DFT results

Crystal; Symmetry; Method; Remark; Result; observed
LaMg2TaN4; Pmn21; r²SCAN; -; "conduction-band density-of-states effective mass 0.58 m₀; effective conduction band density of states (300 K) 1.1e+19 per cm³; E_CB2 − E_CB1 0.42 eV; hole mass 1.8 m₀; hole DOS effective mass 3.2 m₀; effective density of states in the valence band at 300 K 1.4e+20 per cm³"; -
tetragonal Ga4Ru5V; P4/mmm; r²SCAN; -; "vanadium 3d occupation number per atom 3.7; EF-referenced center of mass of the occupied V 3d partial DOS -2.98 eV; ruthenium 4d occupation number per atom 7.4; EF-referenced center of mass of the occupied Ru 4d partial DOS -2.41 eV; gallium 4s occupation number per atom 1.0; EF-referenced center of mass of the occupied Ga 4s partial DOS -7.56 eV"; -
CuIrTe4; C2/m; r²SCAN+rVV10; -; "mean Bader effective charge QB of Cu 0.16 e; mean Bader effective charge QB of Ir -0.39 e; mean Bader effective charge QB of Te 0.06 e"; -
monoclinic AuBa4Pt; C2/c; r²SCAN+rVV10; -; "Ba-5d N(EF) per eV per Ba atom 0.74; Pt-5d N(EF) per eV per Pt atom 0.052; Au-5d N(EF) per eV per Au atom 0.019"; -
Na3MoF6; P21/c; r²SCAN+U; -; "depth of the other spin channel's band edge below the valence band maximum 3.18 eV; opposite-spin conduction band edge above the CBM 0.28 eV"; -
tetragonal CaCdF6Fe; P4_2nm; r²SCAN+U; -; "EFG tensor eigenvalue Vzz for Ca 2.71 ×10²¹ V/m²; asymmetry parameter of the electric field gradient at Ca 0.21; Ca quadrupolar coupling magnitude 2.68 MHz; highest zero-field quadrupole resonance frequency of the Ca nuclei 0.571 MHz; EFG tensor eigenvalue Vzz for Cd 6.37 ×10²¹ V/m²; asymmetry parameter of the electric field gradient at Cd 0.34"; -
CaGaAl; P-6m2; r²SCAN; -; interband ε2 averaged over 800–2500 nm 4.8; -
CaAcPS; R3m; r²SCAN+rVV10; -; "calculated minimum direct band gap 1.45 eV; bandgap calculated with spin–orbit coupling (SOC) 1.17 eV"; -
monoclinic In2O3; C2/m; r²SCAN; elastically unstable; C46 5.6 GPa; -
K3Bi2V3O12; C2/c; r²SCAN; -; "me* at 8° from c 2.6 m₀; electron effective mass along b 2.7 m₀; conduction-band effective mass 8° off the bc-plane normal 14 m₀"; -
monoclinic Cr2Na2S6Ti; C2/m; r²SCAN; -; "Cr quadrupolar coupling magnitude 3.07 MHz; highest zero-field quadrupole resonance frequency of the Cr nuclei 1.55 MHz; EFG tensor eigenvalue Vzz for Ti -0.57 ×10²¹ V/m²; asymmetry parameter of the electric field gradient at Ti 0.16; Ti quadrupolar coupling magnitude 3.43 MHz; highest zero-field quadrupole resonance frequency of the Ti nuclei 0.732 MHz"; -
NiAs-type SbTi; P6_3/mmc; r²SCAN; -; N(EF) 0.77 per eV per atom; -
Tl2Ce2MnS6; C2/m; r²SCAN+rVV10; -; electron effective mass along b 48 m₀; -
cubic MgNSc3; Pm-3m; r²SCAN; -; "R at λ = 450 nm 37 %; R at λ = 550 nm 43 %; R at λ = 633 nm 45 %; R at λ = 650 nm 44 %"; -
trigonal Cl6KScSr; P-31c; r²SCAN+rVV10 shifted to the HSE06 gap; -; "ordinary refractive index at 589 nm 1.68; refractive index n in the crystallographic c direction at λ = 589 nm 1.67"; -
Mg2Zn3SeS4; I-4m2; r²SCAN; -; "C11 114 GPa; C12 31.0 GPa; C13 56.2 GPa; C33 92.2 GPa; C44 34.4 GPa; C66 15.9 GPa"; -
orthorhombic AgRbTe2Zn; Cmme; HSE; -; calculated Eg 2.39 eV; -
tetragonal CuFeMn2N; P4/mmm; r²SCAN; -; "saturation magnetization 1.93 T; P(EF) -43 %"; -
orthorhombic Ge4Mg4Sr3; Immm; r²SCAN; -; "onset of interband transitions 0.34 eV; solar-weighted absorptance of an optically thick sample 52 %; daylight transmission at 10 nm thickness 17 %; hyperbolic bandwidth 0.00 eV; interband ε2 averaged over 800–2500 nm 3.3"; -
trigonal Cs3O6RbTe2; P-3m1; HSE; -; calculated Eg 4.65 eV; -
tetragonal Br5GaIn4; I4/m; HSE; -; "calculated minimum direct band gap 1.87 eV; bandgap calculated with spin–orbit coupling (SOC) 1.84 eV"; -
rhombohedral O3SiSn; R-3; r²SCAN+rVV10 shifted to the HSE06 gap; -; "calculated absorption onset relative to the band gap 1.56 eV; lowest photon energy with direct absorption coefficient α_dir ≥ 10 μm⁻¹ 3.99 eV; absorption coefficient at 589 nm from direct transitions 0.00 per μm; photovoltaic efficiency limit of a 0.5 μm film from direct optical transitions 0.0 %"; -
triclinic B2FeO6Sn; P-1; r²SCAN+U; -; "valence-band hole effective mass at an angle of 9° to a 24 m₀; hole effective mass mh* at 9° to the [111] axis 31 m₀"; -
V2Mn3Al; P4/mmm; r²SCAN; -; net spin moment 0.72 μ_B/atom; -
orthorhombic Cl2Cs3ORb; Immm; r²SCAN+rVV10; -; volume 37.3 Å^3/atom; -
Sc2MgCu2; P4/mbm; r²SCAN; -; "scandium 3d occupation number per atom 2.0; EF-referenced center of mass of the occupied Sc 3d partial DOS -1.65 eV; copper 3d occupation number per atom 9.7; EF-referenced center of mass of the occupied Cu 3d partial DOS -3.43 eV"; -
Ti2Rh; I4/mmm; r²SCAN; -; "R at λ = 450 nm 55 %; R at λ = 550 nm 65 %; R at λ = 633 nm 60 %; R at λ = 650 nm 59 %"; -
CuPtAsS2; Cmc21; r²SCAN; -; "modulus of rigidity (G) 52.6 GPa; elastic modulus 138 GPa; Poisson ratio (ν) 0.31; D_calc 7.55 g/cc; bulk modulus (K) 119 GPa; elastic anisotropy (universal index) 0.46"; CuPtAsS2 (daomanite, Ama2): density = 7.57 g/cm³
tetragonal HfO4Zr; I4_1/a; HSE; -; calculated Eg 5.98 eV; -
triclinic C12H15ClN2O2S; P-1; r²SCAN+rVV10; -; effective mass of electrons 7.30 m₀; -
orthorhombic Ba2Ga4Rh5; Fmmm; r²SCAN; -; "C44 45.3 GPa; C55 52.3 GPa; C66 41.1 GPa"; -
rhombohedral CaPdPt2; R-3m; r²SCAN; -; enthalpy of formation -0.78 eV atom⁻¹; -